DFT results

Crystal  Symmetry  Case  Theory  Calculated E_g (direct) [eV]
BiSbO₄ (bismuth antimonate)  Cmmm  -0.8% equibiaxial strain in (001)  r²SCAN+SOC  2.153
Zn₂SSe  R3m  ε_[0001] = +1.6%, uniaxial  GLLB-SC  2.570